## β-FeP₄, negative charge carriers (e⁻)
r2SCAN + SOC results
remark: The undoped crystal's own electrons and holes change the coefficient by 10 μV/K or more up to 10¹⁸ per cm³ at 900 K, and the second set's often at heavier doping and lower temperature too. Those values hang on the gap, and on giving electrons and holes the same relaxation time. r2SCAN usually makes a gap too narrow
Seebeck coefficient at 600 K (doping 1e+18 per cm³): -721 μV/K
Seebeck coefficient at 600 K (doping 1e+19 per cm³): -524 μV/K
Seebeck coefficient at 600 K (doping 1e+20 per cm³): -329 μV/K
Seebeck coefficient at 600 K (doping 1e+21 per cm³): -154 μV/K